First-principles data

[r2SCAN ΔSCF on r2SCAN+rVV10 geometries] bare α-Al2O3 (0001) substrate, surface Al atom (bonded to 3 O, and to Cl of the adsorbate; 0.4 Å above the adsorbate-free surface's top heavy atom) beside intact adsorbed AlMe2Cl, adsorption density 0.73 nm⁻² (remark: its lab check passed, but had no case like this; its calibration, in a metal, may not carry over): Al 2p3/2 BE (vs. E_vac of the adsorbate-free surface, one-point calibration to experiment) = 79.08 eV